DFT results

Compound	Space group	Functional	Result
LaCuIn4	Cmcm, orthorhombic	r2SCAN meta-GGA	average partial charge on lanthanum by Bader partitioning 1.36 e; average partial charge on copper by Bader partitioning -0.50 e; average partial charge on indium by Bader partitioning -0.22 e
CaCuPdF6	P42nm, tetragonal	r2SCAN+U	EFG tensor eigenvalue Vzz for Ca 2.48 ×10²¹ V/m²; electric field gradient asymmetry η at the calcium nucleus 0.78; Ca quadrupolar coupling magnitude 2.44 MHz; highest Ca NQR frequency 0.490 MHz; EFG tensor eigenvalue Vzz for Cu 29.5 ×10²¹ V/m²; electric field gradient asymmetry η at the copper nucleus 0.24